DFT results

OH-terminated amorphous SiO$_2$ (4.1 OH nm⁻²), C atom (in a molecule with no bond to the surface; bonded to 3 H and C; one of 2 alike) of intact adsorbed Hf(MeCp)2Me(OMe), 0.69 nm⁻² coverage
functional: r2SCAN ΔSCF on r2SCAN+rVV10 geometries
remark: its lab check passed, but had no case like this; one small patch, and a learned potential made the glass; the surface is metastable, as it has a lower form
core-level C 1s binding energy (from the vacuum level of the adsorbate-free surface, calibrated to one measured line): 290.43 eV

clean Si(100)-p(2×2) surface with asymmetric dimers, C atom (in C2H6N; bonded to 3 H and N; one of 2 alike) of reacted Ta(NMe2)5 (split into C6H18N3Ta (on Si) and 2 × C2H6N (on Si)), 0.85 nm⁻² coverage
functional: HSE06 ΔSCF on r2SCAN+rVV10 geometries
remark: its lab check passed, but had no case like this; other products may be lower
core-level C 1s binding energy (from the vacuum level of the adsorbate-free surface, calibrated to one measured line): 290.41 eV

surface-hydroxylated (0001) α-Al$_2$O$_3$ (areal density of bridging OH = 15.3 nm⁻²), C atom (in a molecule with no bond to the surface; bonded to 3 H and C) of intact adsorbed EtOH, 0.73 nm⁻² coverage
functional: r2SCAN ΔSCF on r2SCAN+rVV10 geometries
core-level C 1s binding energy (from the vacuum level of the adsorbate-free surface, calibrated to one measured line): 289.76 eV

hydroxylated m-HfO$_2$($\bar{1}$11) with terminal and bridging OH coverages of 2.3 and 2.3 nm⁻², C atom (bonded to 3 H and N; one of 2 alike) of intact adsorbed HNMe2, 0.76 nm⁻² coverage
functional: PBEsol ΔSCF on r2SCAN+rVV10 geometries
remark: its lab check passed, but had no case like this
core-level C 1s binding energy (from the vacuum level of the adsorbate-free surface, calibrated to one measured line): 290.55 eV

amorphous InGaZnO4 with 6.9 OH per nm², C atom (bonded to 2 H and C, and to O of the surface) of intact adsorbed C2H4, coverage 0.86 per nm²
functional: r2SCAN ΔSCF on r2SCAN+rVV10 geometries
remark: its lab check passed, but had no case like this; one small patch, and a learned potential made the glass; the surface is metastable, as it has a lower form; a bond of the surface opens
core-level C 1s binding energy (from the vacuum level of the adsorbate-free surface, calibrated to one measured line): 291.07 eV

clean NiSi(010) (Pnma setting, b the shortest axis), C atom (in CH3Al; bonded to 3 H and Al) of reacted AlHMe2 (split into CH4Al (on Ni and Si) and CH3 (on Si)), 0.89 nm⁻² coverage
functional: PBEsol ΔSCF on r2SCAN+rVV10 geometries
remark: its lab check passed, but had no case like this; the thin slab distorts; the surface is metastable, as it has a lower form; other products may be lower
core-level C 1s binding energy (from the Fermi level, calibrated to one measured line): 283.05 eV

clean Ir(111) surface, C atom (in C2H6Si; bonded to 3 H and Si; one of 2 alike) of the adsorbed product of the step SiMe3* → SiMe2* + Me* (earlier: SiMe3(NMe2) dissociates at its bond to NMe2), 0.98 nm⁻² coverage
functional: PBEsol ΔSCF on r2SCAN+rVV10 geometries
remark: its lab check passed, but had no case like this; the product may have lower forms
core-level C 1s binding energy (from the Fermi level, calibrated to one measured line): 283.43 eV

Mo(110) slab with a p(2×1) array of O adatoms in threefold-coordinated hollows (½ monolayer), C atom (bonded to H, 2 C and Ru; one of 4 alike) of intact adsorbed tricarbonyl(1,3-cyclohexadiene)ruthenium, 0.89 nm⁻² coverage
functional: PBEsol ΔSCF on r2SCAN+rVV10 geometries
remark: its lab check passed, but had no case like this; at best metastable, as a reacted form is lower
core-level C 1s binding energy (from the Fermi level, calibrated to one measured line): 284.59 eV